Crystal & Symmetry & Theory & Remark & ΔE$_{mix}$ vs. F$\bar{4}$3m CdSe and F$\bar{4}$3m MgSe [meV/atom] \\
\hline
Mg3CdSe4 & P-43m & vdW-DF3-opt1 & doubtful: it includes the strain energy of another functional's geometry & 0.355 \\
ordered Mg$_{0.5}$Cd$_{0.5}$Se & P$\bar{4}$m2 & WC & doubtful: it includes the strain energy of another functional's geometry & 1.959 \\